With r2SCAN+rVV10, we obtain for Rb<sub>3</sub>Tl<sub>2</sub>NpSe<sub>6</sub> (C2/m, no. 12) a mean Bader charge (Rb) of 0.78 e, a mean Bader charge (Tl) of 0.76 e, a mean Bader charge (Np) of 1.92 e and a mean Bader charge (Se) of -0.96 e.

With r²SCAN, we obtain for AlGe (Cmc2<sub>1</sub>, no. 36) a mean Bader charge (Al) of 1.73 e and a mean Bader charge (Ge) of -1.73 e.

Calculations on Ba<sub>2</sub>PdAl (R3m, no. 160) with r2SCAN+rVV10 yield a mean Bader charge (Ba) of 0.78 e, a mean Bader charge (Pd) of -2.02 e and a mean Bader charge (Al) of 0.46 e.

With r2SCAN+rVV10, we obtain for CaPdBi (F-43m, no. 216) a mean Bader charge (Ca) of 1.38 e, a mean Bader charge (Pd) of -0.92 e and a mean Bader charge (Bi) of -0.46 e.

With r2SCAN+U, we obtain for Li<sub>4</sub>NpO<sub>5</sub> (I4/m, no. 87) a mean Bader charge (Li) of 0.90 e, a mean Bader charge (Np) of 2.75 e and a mean Bader charge (O) of -1.27 e.

Calculations on EuCl<sub>2</sub>F (C2/c, no. 15) with r²SCAN yield a mean Bader charge (Eu) of 2.13 e, a mean Bader charge (Cl) of -0.68 e and a mean Bader charge (F) of -0.77 e.

Calculations on AlMoO(PO4)2 (P4/ncc) with r2SCAN+U yield a mean Bader charge (Al) of 2.61 e, a mean Bader charge (Mo) of 2.68 e, a mean Bader charge (P) of 3.93 e and a mean Bader charge (O) of -1.46 e.

With r²SCAN, we obtain for YScIn (P6<sub>3</sub>/mmc, no. 194) a mean Bader charge (Y) of 1.23 e, a mean Bader charge (Sc) of 1.21 e and a mean Bader charge (In) of -2.44 e.

With r²SCAN, we obtain for MgAg2Au8 (C2/m) a mean Bader charge (Mg) of 1.66 e, a mean Bader charge (Ag) of 0.25 e and a mean Bader charge (Au) of -0.27 e.

Calculations on Fe<sub>2</sub>Al<sub>3</sub> (I4/mmm, no. 139) with r²SCAN yield a mean Bader charge (Fe) of -2.29 e and a mean Bader charge (Al) of 1.53 e.

With r²SCAN, we obtain for SrAg<sub>2</sub>Zn<sub>2</sub> (I4/mmm, no. 139) a mean Bader charge (Sr) of 1.43 e, a mean Bader charge (Ag) of -0.71 e and a mean Bader charge (Zn) of 0.00 e.

Calculations on HfZr<sub>3</sub>As<sub>2</sub>P<sub>2</sub> (P3m1, no. 156) with r²SCAN yield a mean Bader charge (Hf) of 1.75 e, a mean Bader charge (Zr) of 1.68 e, a mean Bader charge (As) of -1.50 e and a mean Bader charge (P) of -1.89 e.

Calculations on Y<sub>3</sub>Ni<sub>4</sub>Cu<sub>2</sub> (C2/m, no. 12) with r²SCAN yield a mean Bader charge (Y) of 1.58 e, a mean Bader charge (Ni) of -0.89 e and a mean Bader charge (Cu) of -0.59 e.

With r²SCAN, we obtain for ZnSb<sub>2</sub>O(PO<sub>4</sub>)<sub>2</sub> (P2<sub>1</sub>2<sub>1</sub>2<sub>1</sub>, no. 19) a mean Bader charge (Zn) of 1.46 e, a mean Bader charge (Sb) of 2.07 e, a mean Bader charge (P) of 3.87 e and a mean Bader charge (O) of -1.48 e.

Calculations on La<sub>4</sub>O<sub>4</sub>ICl<sub>3</sub> (P4mm, no. 99) with r2SCAN+rVV10 yield a mean Bader charge (La) of 2.11 e, a mean Bader charge (O) of -1.34 e, a mean Bader charge (I) of -0.69 e and a mean Bader charge (Cl) of -0.79 e.

Calculations on Nb<sub>8</sub>Co<sub>2</sub>PdSb<sub>4</sub> (I-42m, no. 121) with r²SCAN yield a mean Bader charge (Nb) of 0.74 e, a mean Bader charge (Co) of -0.98 e, a mean Bader charge (Pd) of -0.53 e and a mean Bader charge (Sb) of -0.86 e.